formula & space group & system & theory & mean electron mass [m_e] \\
\hline
ordered Mg0.4Cd0.6S0.6Se0.4 & Imm2 & under uniaxial strain of -0.5% in the [001] direction & r2SCAN meta-GGA & 0.19 \\
2H-YCuO2 & P63/mmc & +2.4% equibiaxial strain in (10-10) & MVS & 0.72 \\
NaSrCoH6 & F-43m & - & optB88-vdW & 0.75 \\
Al6N5Sb & R3 & - & GGA-PBEsol & 0.21 \\
Rb2SiH6 & Fm-3m & - & r2SCAN+D3(BJ) & 0.44 \\
C4H4Cl2 & P-1 & at 6 GPa & rSCAN & 0.76 \\
Zn4O3S & I-42m & +0.8% uniaxial strain along [110] & GGA-PBEsol & 0.12 \\
caesium fluoride & Fm-3m & lattice parameters set to TlF values & GGA-PBEsol & 0.50 \\